Calculated properties

Crystal	Space group	Case	Theory	Remark	Result
tetragonal RuMnO4	I4_1md	-	r2SCAN	-	density 6.16 g/cm³; cohesive energy 5.08 eV/atom; states at Fermi level 0.146 per eV per atom
(01-12) trigonal Ag2LiCl3 surface	P-3m1	-	r2SCAN	-	ionization energy 6.04 eV
orthorhombic VMnCuSe4	Imma	double counting: fixed, kelvin: 600	r²SCAN+DMFT at 600 K with a fixed double counting, paramagnetic	-	paramagnet's gap by DMFT 0.0 eV; paramagnet's largest lasting local moment along one axis by DMFT 3.38 μB; largest instantaneous local moment along one axis by DMFT 3.60 μB
triclinic Cs14Te3P4O16	P1	-	r2SCAN	-	density 4.59 g/cm³; energy above competing phases 30 meV/atom
(100) zircon-type YPO4 surface	-	-	r²SCAN+rVV10	-	ionization energy 7.56 eV
(311) orthorhombic PbMgNa2 surface	Cmcm	-	r2SCAN	-	work function 3.29 eV
rhombohedral VCr4CuS8	R3m	-	r2SCAN	-	volume 17.6 Å³/atom
orthorhombic AlGdO2	Pmn2_1	-	r2SCAN	the magnetic order is undecided	largest atomic moment 7.29 μB; magnetisation 0.16 T; size of the spin polarisation at Fermi level 1 %; lead of parallel spins over the best other order -15 meV per magnetic atom